Ru(CH2CHCHCH2)(CO)3* on Ru(0001) by rev-vdW-DF2 => minimum Ru(ads)-Ru(surf) bond distance 2.54 Å, nearest surface Ru distance from adsorbate C 1.92 Å, nearest surface Ru distance from adsorbate H 2.00 Å, longest Ru-C bond length in the adsorbate 2.35 Å, longest intra-adsorbate C-C bond length 1.46 Å, internal C-H bond length of the adsorbate 1.15 Å